Q: What does r²SCAN+rVV10 give for Ia-3 In₂O₃(110) on F-43m BeS(110)?
A: The interfacial work of separation is 2.15 J/m2, the shortest nearest-neighbor distance across the interface is 1.57 Å and the dipole potential step across the interface is -2.17 eV.

Task: estimate the r²SCAN+rVV10 result for Pm-3m KMgF₃(100) on R3m BaTiO₃(11-20), lattice match 2.
Answer: interfacial work of separation 0.860 J/m2, shortest nearest-neighbor distance across the interface 2.02 Å and dipole potential step across the interface 0.0378 eV

Task: estimate the r²SCAN+rVV10 result for Fm-3m Cs2GeF6(111) on P-3m1 Er2O2Se(0001).
Answer: interfacial work of separation 0.303 J/m2, shortest nearest-neighbor distance across the interface 2.82 Å and dipole potential step across the interface -1.08 eV

Q: What does r²SCAN+rVV10 give for Pnma LaLuO₃(100) on Pnma LaYO₃(100)?
A: The interfacial work of separation is 2.72 J/m2, the shortest nearest-neighbor distance across the interface is 2.18 Å and the dipole potential step across the interface is 0.00340 eV.

Task: estimate the r²SCAN+rVV10 result for Pm-3m Ba₃SnO(110) on Fm-3m La(110), lattice match 4.
Answer: interfacial work of separation 0.846 J/m2, shortest nearest-neighbor distance across the interface 3.50 Å and contact potential difference Φ(Ba₃SnO) − Φ(La) -0.932 eV

Task: estimate the r²SCAN+rVV10 result for P42/mnm IrO2(100) on Fm-3m HfN(100), fit 2.
Answer: interfacial work of separation 4.41 J/m2, shortest nearest-neighbor distance across the interface 1.96 Å and contact potential difference Φ(IrO₂) − Φ(HfN) 3.85 eV

Task: estimate the r²SCAN+rVV10 result for P-3m1 MgCl₂(0001) on I-42d CuGaS₂(101).
Answer: interfacial work of separation 0.170 J/m2, shortest nearest-neighbor distance across the interface 3.37 Å and dipole potential step across the interface -0.0738 eV

Task: estimate the r²SCAN+rVV10 result for R-3m CdCl2(0001) on P63/mmc WS2(0001).
Answer: interfacial work of separation 0.241 J/m2, shortest nearest-neighbor distance across the interface 3.44 Å and dipole potential step across the interface -0.0284 eV